Computed values

DFT (r2SCAN) run on CrCo3Rh5 (Imm2, #44) finished: calculated density = 10.57 g/cm3, ⟨dNN⟩ = 2.592 Å, lattice parameter a = 3.658 Å, unit-cell parameter b = 8.035 Å, c-axis lattice parameter = 7.944 Å, mean separation ⟨d⟩ between rhodium and its 12 closest neighbors = 2.642 Å
DFT (r2SCAN) run on NaCaCrH6 (F-43m, #216) finished: lattice parameter a = 7.233 Å
DFT (r2SCAN) run on TiCu7Au2 (C2/m, #12) finished: formation energy per atom = -0.07 eV atom⁻¹
rev-vdW-DF2 run on 4Ha-TaSe2, C substituting for Se (site 1 of 4), site fraction 1/32 (remark: doubtful: it includes the strain energy of another functional's geometry) finished: substitution energy = 2.32 eV